DFT results

Q: What does r²SCAN+rVV10 give for a neutral vacant I site (Va(I)) in rhombohedral Ag3 As2 Cs9 I6 [R3̄m] (I-rich growth conditions)?
A: The formation energy is 3.71 eV.

Task: estimate the r2SCAN result for a neutral vacant O site (Va(O)) in rhombohedral B1 O3 Ru1 [R3̄c] (O-rich growth conditions).
Answer: formation energy 5.65 eV

Q: What does r2SCAN give for a neutral Ru vacancy in Sr5Ru3H16 [R3m] (Ru-rich)?
A: The formation energy is 0.63 eV.

Task: estimate the r2SCAN result for a neutral vacant O site (Va(O)) in triclinic Hf1 O12 Pb2 Sc4 [P1̄] (O-rich growth conditions).
Answer: formation energy 1.97 eV

Q: What does r2SCAN give for a neutral vacant In site (Va(In)) in orthorhombic In1 Mg2 N1 [Cmcm] (In-rich growth conditions)?
A: The formation energy is 0.43 eV.

Q: What does HSE06 give for a neutral O vacancy in BeGa2O4 [Pnma] (O-rich)?
A: The formation energy is 5.49 eV.

Q: What does r²SCAN+rVV10 give for a neutral vacant Se site (Va(Se)) in monoclinic Hg2 Se3 Zn1 [Cc] (Se-rich growth conditions)?
A: The formation energy is 1.65 eV.

Q: What does r²SCAN+rVV10 give for a neutral vacant Cu site (Va(Cu)) in monoclinic Cu1 K1 Rb1 Te4 V1 [P2/c] (Cu-rich growth conditions)?
A: The formation energy is 0.90 eV.

Task: estimate the r2SCAN result for a neutral vacant Pt site (Va(Pt)) in tetragonal Al1 Pt5 Th1 [P4/mmm] (Pt-rich growth conditions).
Answer: formation energy 0.91 eV

Task: estimate the r2SCAN result for a neutral Pd vacancy in Pd5Pb3 [C2/c] (Pd-rich).
Answer: formation energy 0.36 eV

Task: estimate the r²SCAN+rVV10 result for a neutral vacant N site (Va(N)) in orthorhombic Ca4 N1 Tl1 [Cmcm] (N-rich growth conditions).
Answer: formation energy 3.68 eV

Task: estimate the r²SCAN+U result for a neutral O vacancy in Li2FeAlO4 [Pc] (O-rich).
Answer: formation energy 4.93 eV

Q: What does r2SCAN give for a neutral B vacancy in Nd(HF)(BF4)2F [P21/m] (B-rich)?
A: The formation energy is 13.67 eV.

Task: estimate the r2SCAN result for a neutral O vacancy in Sc4HfSiO4(AsO4)4 [Imma] (O-rich).
Answer: formation energy 2.03 eV

Task: estimate the r2SCAN result for a neutral vacant N site (Va(N)) in tetragonal Ca1 N2 Th1 [I4₁/amd] (N-rich growth conditions).
Answer: formation energy 3.59 eV

Q: What does r2SCAN give for a neutral Zn vacancy in Zn3HfZr5N9 [Cm] (Zn-rich)?
A: The formation energy is 0.07 eV.